Calculated properties

We ran MACE-MPA-0 (machine-learned potential) on Cu1 Ir1 Ni1 (P3m1) and found that its elastic stiffness constant C44 is 78.00 GPa, its isotropic Poisson ratio (VRH) is 0.310, its longitudinal sound velocity v_l (polycrystalline) is 5.050 km s⁻¹, its S-wave velocity of the polycrystalline material is 2.648 km s⁻¹ and its elastic Debye temperature θ_D is 378.1 K. When Ba1 K1 Na1 Sn1 (F-43m) is calculated with DFT (PBEsol), the elastic stiffness constant C44 is 12.20 GPa, the isotropic Poisson ratio (VRH) is 0.268, the longitudinal sound velocity v_l (polycrystalline) is 2.951 km s⁻¹, the S-wave velocity of the polycrystalline material is 1.661 km s⁻¹ and the elastic Debye temperature θ_D is 169.2 K. When Cr1 Ru1 V1 Zr1 (P4mm) is calculated with MACE-MPA-0 (machine-learned potential), the elastic stiffness constant C44 is 45.82 GPa, the isotropic Poisson ratio (VRH) is 0.343, the longitudinal sound velocity v_l (polycrystalline) is 5.650 km s⁻¹, the S-wave velocity of the polycrystalline material is 2.765 km s⁻¹ and the elastic Debye temperature θ_D is 375.4 K. When Y2 Zn1 (P4/mmm) is calculated with PET-MAD-S 1.6 (machine-learned potential), the elastic stiffness constant C44 is 36.20 GPa, the isotropic Poisson ratio (VRH) is 0.258, the longitudinal sound velocity v_l (polycrystalline) is 4.160 km s⁻¹, the S-wave velocity of the polycrystalline material is 2.377 km s⁻¹ and the elastic Debye temperature θ_D is 264.4 K. When YTaGa (P4/nmm) is calculated with SevenNet-l3i5 (machine-learned potential), the elastic stiffness constant C44 is 10.90 GPa and the isotropic Poisson ratio (VRH) is 0.404. We ran MEAM (force field) on MnFe2Co (R-3m) and found that its elastic stiffness constant C44 is 43.52 GPa, its isotropic Poisson ratio (VRH) is 0.362, its longitudinal sound velocity v_l (polycrystalline) is 5.575 km s⁻¹, its S-wave velocity of the polycrystalline material is 2.591 km s⁻¹ and its elastic Debye temperature θ_D is 382.1 K. When Al4 Pt1 (R-3m) is calculated with EAM (force field) (remark: doubtful: it relaxed to a cell whose proportions differ from the given one's by over 8%), the elastic stiffness constant C44 is 35.22 GPa, the isotropic Poisson ratio (VRH) is 0.331, the longitudinal sound velocity v_l (polycrystalline) is 4.889 km s⁻¹, the S-wave velocity of the polycrystalline material is 2.455 km s⁻¹ and the elastic Debye temperature θ_D is 326.6 K. When As2 S2 Se1 (R-3m) is calculated with PET-OMat-S+D3(BJ) (machine-learned potential), the elastic stiffness constant C44 is 16.16 GPa and the isotropic Poisson ratio (VRH) is 0.266.